First-principles data

| formula | case | theory | remark | core-level C 1s binding-energy shift (relative to C bonded to H, 2 C and Ru in gaseous Ru(EtCp)(dmpd), 1.43, 1.43 and 2.19 Å from its heavy neighbours, after adding the adsorbate-free surface's work function) [eV] |
|---|---|---|---|---|
| bare (110)-oriented tungsten surface | C atom (bonded to H and 2 C, and to 2 W of the surface; one of 2 alike) of intact adsorbed (2,4-dimethylpentadienyl)(ethylcyclopentadienyl)ruthenium, θ = 0.88 nm⁻² | PBEsol ΔSCF on r²SCAN+rVV10 geometries | not checked against measurements; partly dissociated, with a bond stretched by over 18% | -0.55 |